At the DFT (r2SCAN) level, a Ba₈Sr₇Pb(O₂)₁₆(0 0 1) slab in P1 shows a surface energy of 0.50 J/m².